Calculated properties

At the AM05 level, Cd3Zn4O7 [R3m] shows a theoretical E_LUMO − E_HOMO of 0.000 eV.